{"compound": "amorphous In-Ga oxide (In:Ga = 2:1)", "system": "O atom (bonded to 3 In; 3.01 Å from the defect) at an O vacancy holding one H (charge -1; as H on metal; the missing O was bonded to 1 In and 2 Ga; nearest metals In at 1.7 Å, Ga at 1.9 Å, Ga at 2.4 Å, In at 3.2 Å and Ga at 3.4 Å)", "method": "DFT (r2SCAN)", "remark": "not checked against measurements; a learned potential made the glass; it may ionize in a larger cell; metals trap two of the electrons, and in HSE06 such forms are almost never as stable as charge +1; without the cell's charged background, about 0.2 eV higher per unit of positive charge; with the core hole its sign may differ", "initial-state ΔBE(O 1s) vs. the O mean in the defect-free film [eV]": -0.17, "O 1s BE shift (initial state only, same atom, defective minus pristine) [eV]": -0.05}